First-principles data

Ag2SiSe3 [Cmc21] | DFT-r2SCAN | formation enthalpy -0.32 eV atom⁻¹
Mn5Ta4V [P4/mmm] | DFT-HSE06 (remark: doubtful: it includes the strain energy of another functional's geometry) | formation enthalpy 0.40 eV atom⁻¹
Ge2Sb3SiTe9 [Cm] | N12 (remark: doubtful: it includes the strain energy of another functional's geometry) | formation enthalpy -0.02 eV atom⁻¹
AuPd2Zn3 [P4/mmm] | PET-OMat-S (machine-learned potential) | formation enthalpy -0.45 eV atom⁻¹
Al5B2N7 [R3m] | DFT-PBEsol | formation enthalpy -1.17 eV atom⁻¹
Al2CoCu2 [I4mm] | DFT-PBEsol | formation enthalpy -0.23 eV atom⁻¹
CaMg3 [P63/mmc] | MS-PBEl (remark: doubtful: it includes the strain energy of another functional's geometry) | formation enthalpy -0.03 eV atom⁻¹
RhTiZn [P-3m1] | r2SCAN+rVV10 | formation enthalpy -0.64 eV atom⁻¹
AlAu2Ca2 [C2/c] | DFT-PBEsol | formation enthalpy -0.69 eV atom⁻¹
La4HfZrRu2As4O4 [I-42m] | vdW-DF (remark: doubtful: it includes the strain energy of another functional's geometry) | formation enthalpy -2.07 eV atom⁻¹
BeS2Se2Zn3 [R3m] | DFT-r2SCAN | formation enthalpy -0.93 eV atom⁻¹
CaGaGeRh2 [P4/nmm] | DFT (LDA) (remark: doubtful: it includes the strain energy of another functional's geometry) | formation enthalpy -0.78 eV atom⁻¹
BiCsN [C2/m] | DFT-PBEsol | formation enthalpy -0.26 eV atom⁻¹
N10Ta3V3 [Amm2] | MACE-MPA-0 (machine-learned potential) | formation enthalpy -0.80 eV atom⁻¹
NiPt4 [I4/m] | BEEF-vdW (remark: doubtful: it includes the strain energy of another functional's geometry) | formation enthalpy -0.02 eV atom⁻¹
CdMg2O4Zn [I-42m] | DFT-r2SCAN | formation enthalpy -2.11 eV atom⁻¹
La3Mn2N5 [Immm] | DFT-HSE06 (remark: not the ground state; doubtful: it includes the strain energy of another functional's geometry) | formation enthalpy -0.86 eV atom⁻¹
IrNi4Zn5 [P4/mmm] | DFT (LDA) (remark: doubtful: it includes the strain energy of another functional's geometry) | formation enthalpy -0.26 eV atom⁻¹
Sr4In3AuN4 [I4mm] | vdW-DF-C09 (remark: doubtful: it includes the strain energy of another functional's geometry) | formation enthalpy -0.74 eV atom⁻¹
Se6Sn2V [R-3], isolated sheet, layer number N = 1 | rVV10 (remark: not the ground state; doubtful) | formation enthalpy -0.25 eV atom⁻¹
Ca2AgAu3Ge2S4Se4 [P2] | DFT-HSE06 | formation enthalpy -0.72 eV atom⁻¹
Zn2GaPN4 [I-4] | PET-MAD-S 1.6 (machine-learned potential) | formation enthalpy -0.63 eV atom⁻¹
Al2O5SSi2 [Cm] | DFT-r2SCAN | formation enthalpy -2.53 eV atom⁻¹
lanthanum diselenide (LaSe2) [P21/c] | DFT-r2SCAN | formation enthalpy -2.03 eV atom⁻¹